First-principles data

## regular Si-Si bond with added 2 H near the interface of nitrided SiO2 on Si(001), 1.2 Å into the Si from interface 1
HISS results
remark: one site in one model; shallow levels aren't counted
stable defect charge state q from VBM to CBM of Si: 0.00 e

## near-interface O vacancy in HfSiO4/Si(001), 5.7 Å into the amorphous HfSiO4 from interface 2, the lower (001) face of Si against HfSiO4, at a site bonded to 2 Si
hybrid DFT (HSE06) results
remark: one site in one model; shallow levels aren't counted
stable defect charge state q from VBM to CBM of Si: 0.00 e

## near-interface O vacancy in Si4O5N2/Si(001), 4.3 Å into the amorphous Si4O5N2 from interface 1, at a site bonded to 2 Si
hybrid DFT (HSE06) results
remark: one site in one model; shallow levels aren't counted
stable defect charge state q from VBM to CBM of Si: 0.00 e

## a Si dangling bond (backed by three Si) with added NH2 near the interface of HfO2 on Si(001), 0.6 Å into the Si from interface 1, the upper (001) face of Si against HfO2
DFT (r2SCAN) results
remark: one site in one model; shallow levels aren't counted; a lower structure may be missing; the passivant also bonds to other atoms
stable defect charge state q from VBM to CBM of Si: 0.00 e

## an N dangling bond (backed by two Si) near the interface of Si3N4 on Si(001), 0.6 Å into the amorphous Si3N4 from interface 2
hybrid DFT (HSE06) results
remark: one site in one model; shallow levels aren't counted
stable defect charge state q from VBM to CBM of Si: -1 e

## near-interface Si dangling-bond defect in Al2O3/Si(001) (three Si neighbors) after substitution of P for the undercoordinated atom, 0.9 Å into the Si from interface 1, the upper (001) face of Si against Al2O3
DFT (r2SCAN) results
remark: one site in one model; shallow levels aren't counted
stable defect charge state q from VBM to CBM of Si: 0.00 e